MgZn3O4 in P21/m by r²SCAN -> lattice parameter a 5.203 Å, cell parameter along the b axis 3.009 Å, lattice constant c 9.974 Å, density ρ 6.142 g/cc, mean NN distance 2.114 Å, lattice angle β of the conventional cell 99.98 deg
LuBiO₄ in P2/c by GGA-PBEsol -> lattice parameter a 5.175 Å, cell parameter along the b axis 5.390 Å, lattice constant c 5.386 Å, density ρ 9.907 g/cc, mean NN distance 2.096 Å, lattice angle β of the conventional cell 91.64 deg